First-principles data

## clean Ru(0001), reaction Ru(EtCp)2 → C14H17Ru* + H* (by C-H scission; Ru(EtCp)2 = bis(ethylcyclopentadienyl)ruthenium) at a full inhibitor layer of trimethoxy(propyl)silane (bound by Si(nPr)(OMe)3 → SiC6H15O3* + ½ H2; 1.9 per nm²), less one molecule per cell,, 1.57 nm² cell
r2SCAN+rVV10 results
atoms-in-molecules (AIM) charge of the reacting Ru atom at the transition state: 0.07 e
atoms-in-molecules (AIM) charge of the reacting C atom at the transition state: -0.32 e
atoms-in-molecules (AIM) charge of the reacting H atom at the transition state: -0.03 e